Simulation summary

When WSiC2 (space group Pmc2_1) is calculated with DFT-LDA (remark: doubtful: it includes the strain energy of another functional's geometry), the formation energy is 0.33 eV/atom.
When CdZn3SeTe3 (space group R3m) (at 4 GPa) is calculated with DFT (PBEsol) (remark: doubtful), the mean electronic relative permittivity is 8.593 and the long-wavelength refractive index (mean over directions) is 2.931.
We ran vdW-DF2 on GaAlB2P4 (space group Amm2) (-2% biaxial strain in the (001) plane) and found that its lowest optical phonon at the zone centre (negative if imaginary) is 110.0 cm⁻¹.
When BaS2 (space group Immm) (+2.4% biaxial strain in the (010) plane) is calculated with HSE06 hybrid DFT, the longest distance from S to its first shell of neighbours is 2.089 Å and the strain normal to the (010) plane is -1.751 %.